intermetallic CrPt5, film, in (010) orientation,, about 12 Å thick / HSE06 hybrid DFT / calculated electronic band gap: 0.00 eV
cobalt aluminum germanide Co2Al2Ge (P-3m1, no. 164), Co_i⁰ defect, 30-atom cell, from the pure elements / DFT-LDA (remark: doubtful: it includes the strain energy of another functional's geometry) / formation energy E_f: -0.93 eV
Al4In4P6SbAs (Cm, no. 8) / DFT (PBEsol) / mean atomic volume: 24.1 Å³/atom
barium strontium gallium fluoride BaSrGa2F10 (C2, no. 5) / HSE06 hybrid DFT / average distance from Sr to its 7 nearest neighbors: 2.489 Å / average distance from Ba to its 7 nearest neighbors: 2.609 Å
Sb4Sc3BiSe6Te6 (Pm, no. 6) / PET-OMAD-S+D3(BJ) (machine-learned potential) / formation energy from the elements: -0.67 eV atom⁻¹
silver chloride AgCl (P42/mnm, no. 136), (110) surface plane, 7.5 Å film / DFT (PBEsol) / average distance from each atom to its closest neighbor: 2.458 Å / extent of the slab's atomic coordinates along the surface normal: 4.846 Å / shortest interatomic distance: 2.428 Å
Ti4PbCaBa2O12 (Fmm2, no. 42) / HISS (remark: doubtful: the cell and its end members may not have kept one structure) / energy of mixing ΔE_mix (reference states: BaPbTi2O6 and BaCaTi2O6, both in space group Pmm2): 1.466 meV atom⁻¹
GaInAl4N2As4 (Cm, no. 8) / PET-OMAD-S (machine-learned potential) / polycrystalline transverse sound velocity: 2.779 km/s / Debye temperature (elastic): 346.4 K